formula	space group	system	theory	remark	result	lab value
AlCoMn₂	#216	Sn in dilute solid solution	r2SCAN meta-GGA	it replaces Al; with a chemical potential of -0.56 eV for the replaced atom	heat of solution ΔH_sol from the pure element 0.80 eV	-
BiGaPd₂Zr₂(001) surface	#122	terminated by 2 Pd, with Zr beneath and, on the other side, Zr-terminated, with GaBi beneath	r2SCAN meta-GGA	-	averaged surface energy E_surf 1.66 J m-2; isotropic part of the mean tensile surface stress 2.3 N/m	-
monoclinic HfO₂	-	Hf-site Al adjacent to Hf-site Sr	HSE06 hybrid DFT	the host may rearrange around Al_Hf–Sr_Hf(-1)	magnetic moment (q = -1) 0 Bohr magnetons	-
MgO	Fm-3m	Zn on Mg's site, in the growth that favours it most	r2SCAN with HSE06 band edges	-	ΔEf(q = +1) with the Fermi energy at the VBM -0.66 eV; ΔEf(q = 0) with the Fermi energy at the VBM 0.27 eV; ΔEf(q = -1) with the Fermi energy at the VBM 7.38 eV	-
high quartz (O₂Si)	-	(101̄1) face, O-terminated, with Si beneath	r2SCAN meta-GGA	-	surface energy σ 1.18 J m-2	O2Si (quartz, P3121): surface energy = 0.5 J/m² (single crystal, (10-11) face)
wurtzite GaN	#186	Ga-site Zn adjacent to a vacancy on the Ga sublattice	r2SCAN meta-GGA	Zn_Ga–v_Ga(+1) can rearrange into a lower defect; the host may rearrange around Zn_Ga–v_Ga(+1); Zn_Ga–v_Ga can rearrange into a lower defect	complex binding energy (energy released on pairing) for Zn(Ga)× + V(Ga)• ⇌ (Zn(Ga)–V(Ga))• 0.85 eV	-
GeO₄Sn	#65	Ge antisite on the Sn site	HSE06 hybrid DFT	-	(0/+) thermodynamic transition level above the valence band edge 0.33 eV; (0/+) thermodynamic transition level below the conduction band edge 2.64 eV	-
Sr4PtZr3O12	P-1	(010) surface, ending in O over O and SrO, from the bulk band edges	r2SCAN meta-GGA	-	valence band maximum below the vacuum level 5.70 eV	-